Simulation summary

r²SCAN with HSE06 band edges gives V_B in huntite-type neodymium gallium borate (site multiplicity 9, Wyckoff letter e, coordinates 0.44 0 0.5) (remark: 4f levels left out) a (0/-) defect level above the top of the valence band of 1.98 eV, a (0/-) defect level below the bottom of the conduction band of 4.66 eV, a (-/3-) defect level above the top of the valence band of 2.80 eV and a (-/3-) defect level below the bottom of the conduction band of 3.84 eV.

HSE predicts that N on O's site in Li2C6H4O8S2·2H2O (space group P-1) (site 2i at 0.11 0.86 0.65) (remark: further charges may be stable) has a (0/-) defect level above the top of the valence band of 1.54 eV and a (0/-) defect level below the bottom of the conduction band of 2.64 eV.

DD-RSH-CAM predicts that H_i in KAu(IO3)4 (space group C2) (remark: further charges may be stable) has a (+/0) defect level above the top of the valence band of 3.24 eV and a (+/0) defect level below the bottom of the conduction band of 1.82 eV.

r²SCAN with HSE06 band edges gives V_As in wurtzite gallium arsenide (remark: further charges may be stable) a (+/-) defect level above the top of the valence band of 0.59 eV, a (+/-) defect level below the bottom of the conduction band of 0.75 eV, a (-/3-) defect level above the top of the valence band of 0.79 eV and a (-/3-) defect level below the bottom of the conduction band of 0.55 eV.

r²SCAN+rVV10 with HSE06 band edges gives P vacancy in MgPSeS2 (space group C2/m) a (+/-) defect level above the top of the valence band of 1.85 eV and a (+/-) defect level below the bottom of the conduction band of 1.60 eV.

DD-RSH-CAM gives V_O in ordered In0.25Ga1.75O3 (space group P-1) (Wyckoff site 2i, x = 0.06, y = 0.27, z = 0.04) (remark: further charges may be stable) a (2+/0) defect level above the top of the valence band of 3.78 eV and a (2+/0) defect level below the bottom of the conduction band of 1.64 eV.

r²SCAN+rVV10 with HSE06 band edges gives Al_Mg in ordered MgTe0.5Se0.5 (space group P3m1) (Wyckoff site 1b, x = 1/3, y = 2/3, z = 0.46) a (+/0) defect level above the top of the valence band of 2.60 eV and a (+/0) defect level below the bottom of the conduction band of 0.06 eV.

HSE gives a vanadium dopant on an aluminum site in wurtzite aluminum arsenide (space group P6_3mc) a (0/-) defect level above the top of the valence band of 1.54 eV and a (0/-) defect level below the bottom of the conduction band of 0.86 eV.

HSE gives Te_Sb in sarabauite (CaSb10O10S6) (Wyckoff position 8f (0.23, 0.41, 0.13)) (remark: The perfect crystal gains by a distortion that a defect or a carrier set off in another calculation, so it is probably unstable at 0 K, and these numbers are for the undistorted form) a (+/-) defect level above the top of the valence band of 1.21 eV and a (+/-) defect level below the bottom of the conduction band of 1.29 eV.

r²SCAN with HSE06 band edges gives Co_Ca in ordered Sr0.5Ca0.5O (space group I4_1/amd) a (3+/2+) defect level above the top of the valence band of 0.12 eV, a (3+/2+) defect level below the bottom of the conduction band of 4.90 eV, a (2+/+) defect level above the top of the valence band of 0.79 eV, a (2+/+) defect level below the bottom of the conduction band of 4.23 eV, a (+/0) defect level above the top of the valence band of 2.00 eV and a (+/0) defect level below the bottom of the conduction band of 3.02 eV.

HSE predicts that a complex of a vanadium dopant on a silicon site and a germanium dopant on a silicon site in 4H-silicon carbide (space group P6_3mc) has a (+/0) defect level above the top of the valence band of 1.08 eV, a (+/0) defect level below the bottom of the conduction band of 2.06 eV, a (0/-) defect level above the top of the valence band of 2.00 eV and a (0/-) defect level below the bottom of the conduction band of 1.14 eV.

r²SCAN+rVV10 with HSE06 band edges predicts that V_Re in Re6Se7I4 (space group R3c) (18b site (0.16, 0.02, 0.57)) (remark: further charges may be stable) has a (2-/3-) defect level above the top of the valence band of 2.42 eV and a (2-/3-) defect level below the bottom of the conduction band of 0.07 eV.

r²SCAN+rVV10 with HSE06 band edges predicts that V_Te in CsNaTe (space group P4/nmm) (remark: further charges may be stable) has a (2+/+) defect level above the top of the valence band of 1.03 eV, a (2+/+) defect level below the bottom of the conduction band of 1.87 eV, a (+/0) defect level above the top of the valence band of 2.12 eV and a (+/0) defect level below the bottom of the conduction band of 0.78 eV.

DD-RSH-CAM predicts that Y_i in Y3AlO6 (space group Cmc2_1) has a (3+/2+) defect level above the top of the valence band of 5.56 eV, a (3+/2+) defect level below the bottom of the conduction band of 1.95 eV, a (2+/+) defect level above the top of the valence band of 6.16 eV, a (2+/+) defect level below the bottom of the conduction band of 1.35 eV, a (+/0) defect level above the top of the valence band of 6.47 eV and a (+/0) defect level below the bottom of the conduction band of 1.04 eV.

HSE gives Sr on Ag's site in Ag2CdSnSeS3 (space group Cm) a (+/0) defect level above the top of the valence band of 1.11 eV and a (+/0) defect level below the bottom of the conduction band of 0.02 eV.

r²SCAN with HSE06 band edges predicts that Al_Si in ZnBeSi2N4 (space group I-4) (crystallographic site 2d, (x, y, z) = (0, 0.5, 0.75)) (remark: further charges may be stable) has a (0/-) defect level above the top of the valence band of 0.89 eV and a (0/-) defect level below the bottom of the conduction band of 3.89 eV.